Simulation summary

AuScO$_2$ [R-3m] by DFT (LDA) → energy of formation -2.48 eV/atom
BiAlSb$_2$ [P-4m2] by revPBE → energy of formation 0.07 eV/atom